Mn<sub>3</sub>Pd<sub>12</sub>Sn (P4/mmm) by DFT-r2SCAN => 3d orbital population per Mn atom (occupied states) 5.4, mean energy of the filled manganese 3d states measured from the Fermi level -2.87 eV, 4d orbital population per Pd atom (occupied states) 9.4, mean energy of the filled palladium 4d states measured from the Fermi level -2.67 eV, 5s orbital population per Sn atom (occupied states) 1.4, mean energy of the filled tin 5s states measured from the Fermi level -7.69 eV
BaSr2CaCl8 (Pmmm) by r2SCAN+rVV10 => ΔE(VB1–VB2) 0.00 eV
Mg<sub>3</sub>Ag<sub>2</sub>In (P4/mmm) by DFT-r2SCAN => shear modulus 20.0 GPa, tensile modulus 53.9 GPa, Poisson ratio (ν) 0.35, calculated density 5.72 g/cm3, bulk modulus under hydrostatic loading 58.6 GPa, A<sub>U</sub> 4.2
Sr<sub>2</sub>Pd<sub>6</sub>P<sub>3</sub> (P-62m) by DFT-r2SCAN => reflectance at 450 nm 50 %, reflectance at 550 nm 51 %, reflectance at 633 nm 50 %, reflectance at 650 nm 51 %
La<sub>3</sub>In<sub>4</sub>Ge (I4/mcm) by DFT-r2SCAN => unscreened intraband plasma energy 2.27 eV, lowest plasmon frequency 12.18 eV, total solar absorptance of an opaque surface 43 %, VLT (10 nm film) 27 %, spectral width of the indefinite-permittivity range 0.00 eV, average interband ε₂ between 800 and 2500 nm 41
RhPtGa<sub>3</sub> (Immm) by DFT-r2SCAN => shear modulus 43.1 GPa, tensile modulus 118 GPa, Poisson ratio (ν) 0.37, calculated density 10.7 g/cm3, bulk modulus under hydrostatic loading 155 GPa, A<sub>U</sub> 0.89
Li<sub>3</sub>CrH<sub>2</sub>O<sub>2</sub> (Cmmm) by DFT-r2SCAN => ⟨μ<sub>spin</sub>(Cr)⟩ including induced moments 3 μ_B
LiTi<sub>2</sub>I<sub>6</sub> (P-1) by r2SCAN+U+rVV10 => E above hull 15 meV/atom, calculated density 4.71 g/cm3, formation energy E<sub>f</sub> calculated with spin–orbit coupling (SOC) -1.028 eV atom⁻¹